First-principles data

Compound, Symmetry, System, Theory, Remark, Result
TiSi2, Fddd, "randomly distributed substitutional P on Si sites, 2.9 per 100 lattice sites, or 4% of the Si sites", DFT-PBEsol, -, d_min(P–P) 2.61 angstrom; d_min(P–Ti) 2.47 angstrom; d_min(P–Si) 2.47 angstrom; d_min(Ti–Ti) 3.05 angstrom; d_min(Ti–Si) 2.51 angstrom; d_min(Si–Si) 2.48 angstrom
a-Ru65P35, -, melt-quenched, DFT-PBEsol, a learned potential made the glass, closest P···P contact 2.17 angstrom; closest P···Ru contact 2.17 angstrom; closest Ru···Ru contact 2.44 angstrom
Co, P63/mmc, "randomly placed P atoms on Co sites, 12.0 per 100 lattice sites, begun with parallel moments", DFT-PBEsol, -, d_min(P–P) 2.35 angstrom; d_min(P–Co) 2.12 angstrom; d_min(Co–Co) 2.31 angstrom
a-Ir65P35, -, melt-quenched, DFT-PBEsol, a learned potential made the glass, closest P···P contact 2.17 angstrom; closest P···Ir contact 2.20 angstrom; closest Ir···Ir contact 2.55 angstrom